Calculated properties

With DFT (PBEsol), we obtain for Au_Pt (12-fold site) in hexagonal CoPt₂ [#189] (1 in 18) a density of states within about 0.4 eV of the Fermi level of 1.161 states/eV per atom, a net spin moment of the cell of 24.39 μB and a largest spin moment on one atom of 2.049 μB.

With PET-MAD-S 1.6 (machine-learned potential), we obtain for tetragonal SrPdAuSi₂ [#119] a shear modulus (Hill average) of 44.16 GPa, a Young's modulus (Hill average) of 113.8 GPa, an elastic constant C11 of 148.1 GPa, an elastic constant C12 of 35.69 GPa, an elastic constant C13 of 74.84 GPa and an elastic constant C33 of 149.8 GPa.

With r2SCAN meta-GGA, we obtain for CsAcSSe [R3m] a calculated widest gap near the Fermi level of 3.078 eV and a calculated gap between filled and empty levels of 3.078 eV.

Calculations on In_Ga⁰ in tetragonal Sc₅In₄Ga [#123] (40-atom cell, from the pure elements) with r²SCAN+SOC (remark: doubtful: it includes the strain energy of another functional's geometry) yield a formation energy of 0.36 eV.

Calculations on V substituting for Cr in Cr2Mn3Al [P4/mmm] (1 in 8) with DFT (PBEsol) yield a density of states within about 0.4 eV of the Fermi level of 0.801 states/eV per atom.

Calculations on the (100) surface of MgNi2Si2 [I4/mmm] (7.6 Å film) with HSE12s (remark: doubtful: it includes the strain energy of another functional's geometry) yield a surface energy of 1.35 J/m2.

Calculations on a (10-11) slab of rhombohedral Li₄CaSb₂ [#166] (7.9 Å film) with HISS+SOC yield an electron affinity of 1.53 eV.

With optPBE-vdW, we obtain for hexagonal SrPt₆Ga₄ [#187] a density of states within about 0.4 eV of the Fermi level of 0.364 states/eV per atom.